First-principles data

At the hybrid DFT (HSE06) level, 2H-S2W shows a calculated minimum direct band gap of 2.24 eV. As measured, it has a smallest direct gap of 2.0 eV (300 K, A exciton transition energy, exciton binding not added). According to DFT (r2SCAN), BaZn2Al2 [I4/mmm] has a total solar absorptance of a smooth, flat surface of 40 %, a plasmonic FOM (−Re ε/Im ε) at 633 nm of 0.05, a reflectance (633 nm) of 55 %, a luminous transmittance in daylight (10 nm film) of 21 % and a polarization contrast in reflectance at 633 nm of 6 points. According to r2SCAN+rVV10, GePbS2 [Pmc21, No. 26] has a lowest zone-center optical phonon frequency of 31 cm⁻¹ and a top of the phonon spectrum at Γ with the LO–TO correction applied of 343 cm⁻¹. At the r2SCAN+rVV10 level, PbTeO3 [P21/m] shows a lowest zone-center optical phonon frequency of 37 cm⁻¹ and a top of the phonon spectrum at Γ with the LO–TO correction applied of 747 cm⁻¹. According to DFT (r2SCAN), UNpCo2 [P213] has a largest local moment of 2.28 μ_B, a μ_0M_s of 0.00 T, an absolute value of the spin polarization at EF of 0.0 % and a lowest energy among non-FM spin configurations, referenced to FM of -16 meV per magnetic atom. At the phonons alone in r2SCAN, at 300 K level, Be2LaSi2Th [P-3m1, No. 164] shows an electronic mean free path ℓ at T = 300 K calculated with r²SCAN of 6.8 nm. According to vdW-DF-cx, ZrSiS4 [C2/m] has a volume of 23 Å³/atom. At the r2SCAN, averaged at 300 K level, delafossite AgFeO2 [R-3m] shows a mean hole effective mass mh* of 1.76 mₑ.